Computed values

Q: What does MACE-MPA-0 (machine-learned potential) give for MnGaGe [#129] (-1.6% uniaxial strain parallel to [100])?
A: The energy relative to the unstrained cell is 1.482 meV/atom and the uniaxial stress, positive in tension is -1.976 GPa.

Q: What does r2SCAN+SOC give for AgCNS [#160] (+0.5% uniaxial strain parallel to [1-100])?
A: The energy relative to the unstrained cell is 0.013 meV/atom and the uniaxial stress, positive in tension is 0.039 GPa.

Q: What does PET-OMAD-S (machine-learned potential) give for Mg4ZnO5 [#166] (+1.6% (0001) biaxial strain)?
A: The energy relative to the unstrained cell is 5.663 meV/atom and the mean in-plane stress, positive in tension is 5.727 GPa.

Task: estimate the r2SCAN result for alpha-V2O5 [Pmmn] (-0.5% biaxial strain in the (001) plane).
Answer: energy relative to the unstrained cell 0.538 meV/atom and mean in-plane stress, positive in tension -1.379 GPa

Q: What does PET-OMat-S (machine-learned potential) give for lead dioxide [#12] (+1% uniaxial strain parallel to [010])?
A: The energy relative to the unstrained cell is 0.671 meV/atom and the uniaxial stress, positive in tension is 1.421 GPa.

Q: What does rigid-ion Morse (force field) give for rock-salt ZnO [Fm-3m] (-1% uniaxial strain along [111])?
A: The energy relative to the unstrained cell is 0.861 meV/atom and the uniaxial stress, positive in tension is -3.029 GPa.

Q: What does r2SCAN give for InGa2AlSb4 [#111] (+2% (001) biaxial strain)?
A: The energy relative to the unstrained cell is 5.983 meV/atom and the mean in-plane stress, positive in tension is 1.529 GPa.

Q: What does PET-OMAD-S (machine-learned potential) give for Ge3Se4O2 [#1] (-2.4% (010) biaxial strain)?
A: The energy relative to the unstrained cell is 4.080 meV/atom and the mean in-plane stress, positive in tension is -1.373 GPa.

Q: What does r2SCAN+D3(BJ) give for Lu2PbI2 [#166] (-1.5% (0001) biaxial strain)?
A: The energy relative to the unstrained cell is 3.960 meV/atom and the mean in-plane stress, positive in tension is -1.213 GPa.

Q: What does PET-OMat-S (machine-learned potential) give for CoPd5 [#189] (+0.75% (10-10) biaxial strain)?
A: The energy relative to the unstrained cell is 1.136 meV/atom and the mean in-plane stress, positive in tension is 1.681 GPa.

Task: estimate the PBEsol result for chalcopyrite cadmium silicon phosphide (+1% (100) biaxial strain).
Answer: energy relative to the unstrained cell 1.501 meV/atom and mean in-plane stress, positive in tension 1.141 GPa

Task: estimate the r2SCAN result for KSrRhH6 [#216] (+2% (110) biaxial strain).
Answer: energy relative to the unstrained cell 2.195 meV/atom and mean in-plane stress, positive in tension 1.333 GPa

Task: estimate the rVV10 result for WSTe [#160] (+1% (0001) biaxial strain).
Answer: energy relative to the unstrained cell 2.626 meV/atom and mean in-plane stress, positive in tension 1.848 GPa

Q: What does PET-OMAD-S+D3(BJ) (machine-learned potential) give for Al3AsSb2 [#119] (-1.2% (001) biaxial strain)?
A: The energy relative to the unstrained cell is 1.985 meV/atom and the mean in-plane stress, positive in tension is -1.011 GPa.

Q: What does r2SCAN give for tantalum nitride [#109] (+1.6% (001) biaxial strain)?
A: The energy relative to the unstrained cell is 14.18 meV/atom and the mean in-plane stress, positive in tension is 12.98 GPa.

Task: estimate the PBEsol result for ZrRuTe [#216] (+0.8% uniaxial strain parallel to [111]).
Answer: energy relative to the unstrained cell 0.680 meV/atom and uniaxial stress, positive in tension 1.343 GPa